Simulation summary

OH-terminated amorphous Ta2O5 (4.7 OH nm⁻²), reaction [C2H3O2]H* + Ru(EtCp)2 → [C2H3O2]Ru(EtCp)* + EtCpH (Ru(EtCp)2 = bis(ethylcyclopentadienyl)ruthenium) at a full inhibitor layer of acetic acid (bound by AcOH + OH* → C2H3O2* + H2O; 3.9 per nm²), 1.27 nm² supercell, gas pressure 10 Pa | transition-state theory on rev-vdW-DF2//r²SCAN+rVV10 (remark: not checked against measurements; one patch of a glass that a learned potential made; the reference layer relaxed to a lower form; the slab has a lower form; with estimated vibrations) | log10(r_net / s⁻¹) per site at 150 °C, competing reactions neglected: -11.7